Q: What does r2SCAN give for Ni on Zr's site in Pb2ZrTiO6 [R3m] (remark: this charge state isn't settled)?
A: The shortest Ni–O bond length, q = +6 is 1.86 Å, the displacement of Ni from the lattice site in charge state +6 is 0.20 Å, the shortest Ni–O bond length, q = 0 is 1.85 Å, the displacement of Ni from the lattice site in charge state 0 is 0.27 Å, the shortest Ni–O bond length, q = -2 is 2.02 Å and the displacement of Ni from the lattice site in charge state -2 is 0.14 Å.